Computed values

Calculations on Y$_5$O$_4$F$_7$ in Aea2 with r2SCAN with spin–orbit coupling yield a valence-band spin-splitting energy of 0.00 meV and a SOC-induced conduction-band spin splitting of 0.00 meV.
With r2SCAN with spin–orbit coupling, we obtain for Zn$_2$GeAs$_4$ in Pnma a valence-band spin-splitting energy of 0.00 meV, a linear spin-splitting coefficient for holes of 0.00 eV Å, a SOC-induced conduction-band spin splitting of 0.00 meV and a spin-splitting parameter α of the conduction band of 0.00 eV Å.
Calculations on Cs3Sn2GeBr9 in P-3m1 with r2SCAN with spin–orbit coupling yield a valence-band spin-splitting energy of 0.00 meV, a linear spin-splitting coefficient for holes of 0.00 eV Å, a spin-orbit split-off energy of the conduction band of 0.41 eV, a SOC-induced conduction-band spin splitting of 0.00 meV and a spin-splitting parameter α of the conduction band of 0.00 eV Å.
Calculations on Ba$_3$In$_2$As$_4$ in C2/m with r2SCAN with spin–orbit coupling yield a valence-band spin-splitting energy of 0.00 meV, a linear spin-splitting coefficient for holes of 0.00 eV Å, a SOC-induced conduction-band spin splitting of 0.00 meV and a spin-splitting parameter α of the conduction band of 0.00 eV Å.
With r2SCAN with spin–orbit coupling, we obtain for RbTl2CaCl5 in Immm a valence-band spin-splitting energy of 0.00 meV, a linear spin-splitting coefficient for holes of 0.00 eV Å, a SOC-induced conduction-band spin splitting of 0.00 meV and a spin-splitting parameter α of the conduction band of 0.00 eV Å.
Calculations on RbLuGeSe3 in P21/m with r2SCAN with spin–orbit coupling yield a valence-band spin-splitting energy of 0.00 meV, a linear spin-splitting coefficient for holes of 0.00 eV Å, a SOC-induced conduction-band spin splitting of 0.00 meV and a spin-splitting parameter α of the conduction band of 0.00 eV Å.
Calculations on BaAuSbSe3 in P21/m with r2SCAN with spin–orbit coupling yield a valence-band spin-splitting energy of 0.00 meV, a linear spin-splitting coefficient for holes of 0.00 eV Å, a SOC-induced conduction-band spin splitting of 0.00 meV and a spin-splitting parameter α of the conduction band of 0.00 eV Å.
Calculations on FrHgCl$_2$ in I4mm with r2SCAN with spin–orbit coupling yield a valence-band spin-splitting energy of 74 meV, a SOC-induced conduction-band spin splitting of 41 meV and a spin-splitting parameter α of the conduction band of 0.31 eV Å.
Calculations on C$_{10}$H$_{22}$N$_4$O$_8$ in P1 with r2SCAN with spin–orbit coupling yield a valence-band spin-splitting energy of 1 meV and a SOC-induced conduction-band spin splitting of 0.00 meV.
With r2SCAN with spin–orbit coupling, we obtain for CaHgCdF$_6$ in P4$_2$nm a valence-band spin-splitting energy of 13 meV and a SOC-induced conduction-band spin splitting of 0.00 meV.
With r2SCAN with spin–orbit coupling, we obtain for CaB$_{12}$H$_{12}$ in C2/c a valence-band spin-splitting energy of 0.00 meV, a linear spin-splitting coefficient for holes of 0.00 eV Å, a SOC-induced conduction-band spin splitting of 0.00 meV and a spin-splitting parameter α of the conduction band of 0.00 eV Å.
With r2SCAN with spin–orbit coupling, we obtain for AgSbSe2 in C2/c a valence-band spin-splitting energy of 0.00 meV, a linear spin-splitting coefficient for holes of 0.00 eV Å, a SOC-induced conduction-band spin splitting of 0.00 meV and a spin-splitting parameter α of the conduction band of 0.00 eV Å.
With r2SCAN with spin–orbit coupling, we obtain for KCdP in P4/nmm a valence-band spin-splitting energy of 0.00 meV, a linear spin-splitting coefficient for holes of 0.00 eV Å, a SOC-induced conduction-band spin splitting of 0.00 meV and a spin-splitting parameter α of the conduction band of 0.00 eV Å.
Calculations on La$_4$SiO$_8$ in Pnma with r2SCAN with spin–orbit coupling yield a valence-band spin-splitting energy of 0.00 meV, a linear spin-splitting coefficient for holes of 0.00 eV Å, a SOC-induced conduction-band spin splitting of 0.00 meV and a spin-splitting parameter α of the conduction band of 0.00 eV Å.
Calculations on C$_{30}$H$_{46}$ in P$\bar{1}$ with r2SCAN with spin–orbit coupling yield a valence-band spin-splitting energy of 0.00 meV, a linear spin-splitting coefficient for holes of 0.00 eV Å, a SOC-induced conduction-band spin splitting of 0.00 meV and a spin-splitting parameter α of the conduction band of 0.00 eV Å.
Calculations on Na$_2$LaBiS$_4$ in P2/m with r2SCAN with spin–orbit coupling yield a valence-band spin-splitting energy of 0.00 meV, a linear spin-splitting coefficient for holes of 0.00 eV Å, a SOC-induced conduction-band spin splitting of 0.00 meV and a spin-splitting parameter α of the conduction band of 0.00 eV Å.
With r2SCAN with spin–orbit coupling, we obtain for CdH$_2$SBr$_2$ in Cmc2$_1$ a valence-band spin-splitting energy of 38 meV, a linear spin-splitting coefficient for holes of 0.17 eV Å, a SOC-induced conduction-band spin splitting of 0.00 meV and a spin-splitting parameter α of the conduction band of 0.08 eV Å.
With r2SCAN with spin–orbit coupling, we obtain for AgIn$_5$S$_8$ in P$\bar{4}$2m a valence-band spin-splitting energy of 0.00 meV and a SOC-induced conduction-band spin splitting of 0.00 meV.
Calculations on AgPaV$_2$O$_8$ in P$\bar{3}$m1 with r2SCAN with spin–orbit coupling yield a valence-band spin-splitting energy of 0.00 meV, a linear spin-splitting coefficient for holes of 0.00 eV Å, a SOC-induced conduction-band spin splitting of 0.00 meV and a spin-splitting parameter α of the conduction band of 0.00 eV Å.
Calculations on Sr$_3$SnH$_2$ in Cmcm with r2SCAN with spin–orbit coupling yield a valence-band spin-splitting energy of 0.00 meV, a linear spin-splitting coefficient for holes of 0.00 eV Å, a SOC-induced conduction-band spin splitting of 0.00 meV and a spin-splitting parameter α of the conduction band of 0.00 eV Å.
With r2SCAN with spin–orbit coupling, we obtain for Rb$_2$K$_2$ZnSb$_2$ in R$\bar{3}$m a valence-band spin-splitting energy of 0.00 meV, a linear spin-splitting coefficient for holes of 0.00 eV Å, a SOC-induced conduction-band spin splitting of 0.00 meV and a spin-splitting parameter α of the conduction band of 0.00 eV Å.
Calculations on SnSbS2Cl in P2_1/m with r2SCAN with spin–orbit coupling yield a valence-band spin-splitting energy of 0.00 meV, a linear spin-splitting coefficient for holes of 0.00 eV Å, a SOC-induced conduction-band spin splitting of 0.00 meV and a spin-splitting parameter α of the conduction band of 0.00 eV Å.
Calculations on LaAsSe3 in Pnma with r2SCAN with spin–orbit coupling yield a valence-band spin-splitting energy of 0.00 meV, a linear spin-splitting coefficient for holes of 0.00 eV Å, a SOC-induced conduction-band spin splitting of 0.00 meV and a spin-splitting parameter α of the conduction band of 0.00 eV Å.
Calculations on C$_{22}$H$_{14}$ in P2$_1$ with r2SCAN with spin–orbit coupling yield a valence-band spin-splitting energy of 0.00 meV and a SOC-induced conduction-band spin splitting of 0.00 meV.